crystal; symmetry; functional; energy of mixing from NbP and TaP in the I41md structure [meV/atom]
monoclinic ordered Ta0.5Nb0.5P; Pc; LDA; 0.235
monoclinic ordered Ta0.25Nb0.75P; C2; GGA-PBEsol; -1.252